{"formula": "reaction WBr5(g) + 5 Zn(C2H5)2(g) → W(cr) + 5 Zn(C2H5)Br(g) + 5 C2H4(g) + 5/2 H2(g)", "xc": "CCSD(T) with measured sublimation enthalpies", "reaction enthalpy at 298 K [eV]": -1.76}
{"formula": "the reaction Cu(acac)2(g) + SiH4(g) → Cu(s) + SiH3OC(CH3)(CHC(CH3)(O))(g) + CH3CHCH2(g) + 1/2 C2H4(g) + CO2(g)", "case": "acac: acetylacetonate", "xc": "ωB97M(2) with measured sublimation enthalpies", "remark": "the same calculation in ωB97M-V missed its lab check", "reaction enthalpy at 298 K [eV]": -0.79}
{"formula": "reaction TiCpCl3(g) + 3 SiH4(g) → TiSi2(s) + CpH(g) + SiCl2(g) + 5 H2(g) + HCl(g)", "xc": "ωB97M-V with measured sublimation enthalpies and rev-vdW-DF2's formation energy of the solid", "remark": "this method missed its lab check", "reaction enthalpy at 298 K [eV]": 1.80}